DFT results

At the GGA-PBEsol level, BaZnGa (space group Imm2) (on the lattice of SrZnGa) shows a density of states within about 0.2 eV of the Fermi level of 0.655 states/eV per atom, a Drude plasma energy (mean over directions) of 3.019 eV and a resistivity times mean free path, ρλ (mean over directions) of 21.36 10⁻¹⁶ Ω m². At the r²SCAN level, Hf2ZnC (space group P6_3/mmc) shows a density of states within about 0.2 eV of the Fermi level of 0.481 states/eV per atom. According to r²SCAN, HfTi2Li3 (space group P4/mmm) has a density of states within about 0.2 eV of the Fermi level of 0.590 states/eV per atom, a spin polarisation near the Fermi level of -4.79 % and a largest spin moment on one atom of 1.045 μB. At the LDA level, Mo3Rh2Cu3 (space group Amm2) shows a density of states within about 0.2 eV of the Fermi level of 1.074 states/eV per atom. According to MS2, PtAg5 (space group P-62m) has a density of states within about 0.2 eV of the Fermi level of 0.299 states/eV per atom. At the OFR2 level, Hf2Ge (space group I4/mcm) (+1% uniaxial strain along [110], other dimensions held) shows a density of states within about 0.2 eV of the Fermi level of 0.355 states/eV per atom, an energy relative to the unstrained cell of 1.345 meV/atom and a uniaxial stress, positive in tension of 2.521 GPa. According to LDA, Mg2CoAg (space group P4/mmm) (on the lattice of Mg2PtAg) has a density of states within about 0.2 eV of the Fermi level of 0.796 states/eV per atom, a spin polarisation near the Fermi level of -26.20 % and a largest spin moment on one atom of 0.165 μB. According to GGA-PBEsol, ScPt6Zn (space group P4/mmm) has a density of states within about 0.2 eV of the Fermi level of 0.729 states/eV per atom, a shear modulus (Hill average) of 100.3 GPa, a Young's modulus (Hill average) of 263.6 GPa, an elastic constant C11 of 332.6 GPa, an elastic constant C12 of 185.0 GPa and an elastic constant C13 of 190.3 GPa. According to HSE, BaAuGe (space group P-6m2) has a density of states within about 0.2 eV of the Fermi level of 0.688 states/eV per atom and a mean Fermi velocity of 4.323 10⁵ m/s. At the GGA-PBEsol level, ZnCuP (space group P-62m) shows a density of states within about 0.2 eV of the Fermi level of 0.295 states/eV per atom. According to HSE, MnRh2 (space group C2/m) (on the lattice of MnPd2) has a density of states within about 0.2 eV of the Fermi level of 0.609 states/eV per atom, a spin polarisation near the Fermi level of -0.11 % and a largest spin moment on one atom of 4.385 μB. According to LAK, BaAgN2 (space group P4/mmm) (on the lattice of BaAgO2) has a density of states within about 0.2 eV of the Fermi level of 1.173 states/eV per atom and a mean Fermi velocity of 2.923 10⁵ m/s. According to HSE, Ir2CoGa (space group P4/mmm) (remark: not the ground state) has a density of states within about 0.2 eV of the Fermi level of 0.291 states/eV per atom, a spin polarisation near the Fermi level of -53.38 % and a largest spin moment on one atom of 2.478 μB. According to LDA, TiMoCN (space group P4mm) (on the lattice of TiNbCN) has a density of states within about 0.2 eV of the Fermi level of 0.601 states/eV per atom. At the LDA level, CaScCu2Si2 (space group P-3m1) (on the lattice of CaScCu2Ga2) shows a density of states within about 0.2 eV of the Fermi level of 0.340 states/eV per atom. According to LDA (VWN), Ti2PdAu (space group Fm-3m) has a density of states within about 0.2 eV of the Fermi level of 1.666 states/eV per atom and a mean Fermi velocity of 2.709 10⁵ m/s. At the r2SCAN+rVV10+SOC level, Nb3Se2Te4 (space group P3m1) (at 2 GPa) shows a density of states within about 0.2 eV of the Fermi level of 0.962 states/eV per atom. According to GGA-PBEsol, BaNi2P4 (space group Immm) has a density of states within about 0.2 eV of the Fermi level of 0.321 states/eV per atom. According to EV93, La2Ag2O5 (space group C2/m) (at 2 GPa) has a density of states within about 0.2 eV of the Fermi level of 0.275 states/eV per atom. According to GGA-PBEsol, TaRh (space group P4/nmm) has a density of states within about 0.2 eV of the Fermi level of 0.824 states/eV per atom, a mean Fermi velocity of 3.458 10⁵ m/s, a Drude plasma energy (mean over directions) of 5.656 eV, a Drude plasma energy (in the basal plane) of 6.364 eV, a Drude plasma energy (along c) of 3.869 eV and a resistivity times mean free path, ρλ (mean over directions) of 7.894 10⁻¹⁶ Ω m². According to WC+SOC, Sr3CaAu (space group Pm-3m) has a density of states within about 0.2 eV of the Fermi level of 0.818 states/eV per atom. According to LDA, Ba2CdIn (space group Fm-3m) has a density of states within about 0.2 eV of the Fermi level of 0.688 states/eV per atom and a mean Fermi velocity of 5.233 10⁵ m/s. At the optB88-vdW level, TaVNbRu (space group P4mm) (on the lattice of TaVMoRu) shows a density of states within about 0.2 eV of the Fermi level of 0.695 states/eV per atom and a mean Fermi velocity of 4.037 10⁵ m/s. According to LAK, TiAs (space group P6_3/mmc) (at 5 GPa) has a density of states within about 0.2 eV of the Fermi level of 0.427 states/eV per atom. At the MS-B86bl level, V2Pd (space group P4/nmm) (at 2 GPa) shows a density of states within about 0.2 eV of the Fermi level of 0.935 states/eV per atom. At the PBEsol+SOC level, GdNiAs (space group P6_3/mmc) shows a density of states within about 0.2 eV of the Fermi level of 0.370 states/eV per atom, a largest spin moment on one atom of 6.763 μB and a largest orbital moment on one atom, in size of 0.041 μB. At the GGA-PBEsol level, Al4Sb3Se (space group Pmm2) shows a density of states within about 0.2 eV of the Fermi level of 0.305 states/eV per atom. According to r2SCAN+D3(BJ)-ATM, GaAlNAs (space group P3m1) (at 3 GPa) has a density of states within about 0.2 eV of the Fermi level of 0.109 states/eV per atom, a Drude plasma energy (mean over directions) of 2.328 eV, a Drude plasma energy (in the basal plane) of 2.520 eV, a Drude plasma energy (along c) of 1.884 eV, a resistivity times mean free path, ρλ (mean over directions) of 50.16 10⁻¹⁶ Ω m² and a resistivity times mean free path, ρλ (in the basal plane) of 40.28 10⁻¹⁶ Ω m². At the GGA-PBEsol level, PtPbBiO6 (space group P312) shows a density of states within about 0.2 eV of the Fermi level of 0.360 states/eV per atom, a shear modulus (Hill average) of 42.87 GPa, a Young's modulus (Hill average) of 110.0 GPa, an elastic constant C11 of 196.7 GPa, an elastic constant C12 of 96.84 GPa and an elastic constant C13 of 56.06 GPa. According to r2SCAN+rVV10, Hf2ZrSeTe5 (space group P3m1) (at 8 GPa) has a density of states within about 0.2 eV of the Fermi level of 0.253 states/eV per atom. According to GGA-PBEsol, BaIrF6 (space group R-3m) (+0.75% biaxial strain in the (11-20) plane) has a density of states within about 0.2 eV of the Fermi level of 0.935 states/eV per atom, a spin polarisation near the Fermi level of -98.05 %, a largest spin moment on one atom of 0.550 μB, an energy relative to the unstrained cell of 0.485 meV/atom and a mean in-plane stress, positive in tension of 0.632 GPa. At the r²SCAN level, Hf2CrN (space group P6_3/mmc) (remark: not the ground state) shows a density of states within about 0.2 eV of the Fermi level of 0.580 states/eV per atom, a spin polarisation near the Fermi level of 22.92 % and a largest spin moment on one atom of 3.082 μB.